formula & space group & method & energy of mixing from RbSiH2 and CsSiH2 in the C2 structure [meV/atom] \\
\hline
CsRbSi2H4 & P1, triclinic & PET-OMAD-S (machine-learned potential) & 0.563 \\